First-principles data

reaction MoH2Cp2* → MoH2(Cp)* + (Cp)* on Mo(110) precovered with 4.6 NH per nm², 1.75 nm² cell
functional: optB88-vdW//rev-vdW-DF2
remark: the same calculation in rev-vdW-DF2 missed its lab check on clean surfaces' barriers; the clean surface was searched harder than the layer; the clean surface's value is doubtful
ETS(covered) − ETS(clean), both relative to the gas phase: 0.68 eV

cleavage reaction N₂H₄(a) → 2 NH₂(a) on the NH-covered Ru(0001) facet (9.8 NH per square nanometre), 1.02 nm² cell
functional: optB88-vdW//rev-vdW-DF2
remark: the same calculation in rev-vdW-DF2 missed its lab check on clean surfaces' barriers; the barrier may be too high, as the path starts above the reactants' lowest state; the layer rearranges into a higher form than its reference, and a lower one may exist
ETS(covered) − ETS(clean), both relative to the gas phase: 1.19 eV